Computed values

Ti on Hf's site near the interface of monoclinic HfO2(001) on amorphous SiO2, 0.8 Å into the monoclinic HfO2 from interface 2, at a site bonded to 7 O / HISS (remark: one site in one model; one charge is only metastable; the same calculation in HSE06 missed its lab check) / transition level above valence band of monoclinic HfO2 (-1/-2): 7.17 eV